ordered Si2.5Ge1.5C (R3m), pressure: 4 GPa by r2SCAN meta-GGA (remark: without LO-TO splitting) -> highest optical phonon frequency at Γ 759 cm^-1